CsHgOF (P2_1/m, monoclinic) | HSE | net moment 0.0 μB per atom
CaMgCu (Pnma, orthorhombic) | r²SCAN | net moment 0.0 μB per atom
MnCr2VSe6 (R-3, rhombohedral) | r²SCAN | net moment 1.2 μB per atom
ordered CoI0.5Cl1.5 (C2, monoclinic) | r²SCAN | net moment 0.0 μB per atom
AgReO4 (I41/a) | r2SCAN+rVV10 | net moment 0.0 μB per atom
Ti6O11 (Imm2, orthorhombic) | r2SCAN+U | net moment 0.0 μB per atom
BiCl3 (P21/m) | r2SCAN+D4 | net moment 0.0 μB per atom
Sm3CuSiS7 (P6_3, hexagonal) | r2SCANh (remark: 4f moments left out) | net moment 0.0 μB per atom